Computed values

PET-OMat-S (machine-learned potential) gives Al2Ni3Ca [P6/mmm] an elastic stiffness constant C44 of 66.91 GPa, a ν_VRH of 0.252, an isotropic aggregate VP of 6.200 km s⁻¹, a polycrystalline transverse sound velocity of 3.572 km s⁻¹ and a Debye temperature from elastic constants of 477.3 K.

PET-OMat-S (machine-learned potential) gives VSi5C6 [P3m1] an elastic stiffness constant C44 of 90.11 GPa, a ν_VRH of 0.234, an isotropic aggregate VP of 10.59 km s⁻¹, a polycrystalline transverse sound velocity of 6.238 km s⁻¹ and a Debye temperature from elastic constants of 934.4 K.

PET-OMat-S (machine-learned potential) predicts that ordered Hg0.75Zn0.25Se0.5Te0.5 [R3m] has an elastic stiffness constant C44 of 12.91 GPa, a ν_VRH of 0.332, an isotropic aggregate VP of 2.884 km s⁻¹, a polycrystalline transverse sound velocity of 1.447 km s⁻¹ and a Debye temperature from elastic constants of 152.2 K.

PET-OMAD-S (machine-learned potential) gives SnCdNaKS4 [I-4] an elastic stiffness constant C44 of 13.75 GPa, a ν_VRH of 0.345, an isotropic aggregate VP of 3.460 km s⁻¹, a polycrystalline transverse sound velocity of 1.682 km s⁻¹ and a Debye temperature from elastic constants of 188.9 K.

MACE-MPA-0 (machine-learned potential) predicts that Mg3AlGaS6 [R3m] has an elastic stiffness constant C44 of 14.05 GPa, a ν_VRH of 0.363, an isotropic aggregate VP of 5.612 km s⁻¹, a polycrystalline transverse sound velocity of 2.601 km s⁻¹ and a Debye temperature from elastic constants of 313.4 K.

PET-OMAD-S (machine-learned potential) gives ordered MgSi0.5Ge0.5Se3 [R3] an elastic stiffness constant C44 of 23.44 GPa, a ν_VRH of 0.298, an isotropic aggregate VP of 4.554 km s⁻¹, a polycrystalline transverse sound velocity of 2.443 km s⁻¹ and a Debye temperature from elastic constants of 292.0 K.

GGA-PBEsol gives MgCaGe [F-43m] an elastic stiffness constant C44 of 25.50 GPa, a ν_VRH of 0.217, an isotropic aggregate VP of 5.319 km s⁻¹, a polycrystalline transverse sound velocity of 3.196 km s⁻¹ and a Debye temperature from elastic constants of 359.1 K.

PET-OMAD-S (machine-learned potential) predicts that ScCdS2 [R-3m] has an elastic stiffness constant C44 of 25.20 GPa, a ν_VRH of 0.289, an isotropic aggregate VP of 4.626 km s⁻¹, a polycrystalline transverse sound velocity of 2.520 km s⁻¹ and a Debye temperature from elastic constants of 311.6 K.